Computed values

an N vacancy near the interface of SiO2 on Si3N4 (model 2) (3-coordinated site (all Si) in amorphous Si₃N₄, 4.9 Å away from interface 2) was studied in HISS (remark: one site in one model; a metastable level in HSE06; not converged with the cell's size; the same calculation in HSE06 missed its lab check), where its transition level above valence band of amorphous Si3N4 (+1/0) equals 3.28 eV, its transition level above valence band of amorphous Si3N4 (0/-1) equals 2.51 eV and its transition level above valence band of amorphous Si3N4 (-2/-3) equals 3.65 eV.